First-principles data

Compound; System; Functional; Remark; Energy of the initial state relative to the neutral dangling bond alone, H2 in the gas and a hole at the valence edge of Si0.75Ge0.25 [eV]
Ge dangling bond bonded to two Si atoms and one Ge atom near the interface between SiO2 and fully relaxed Si0.75Ge0.25(001); 1.4 Å into the Si0.75Ge0.25 from interface 1, total charge +1, reaction: Ge-H + H on an anion → bare Ge + H2; HSE06; "one path at one site in one model; the reactants have a lower arrangement; this method missed its lab check"; 0.26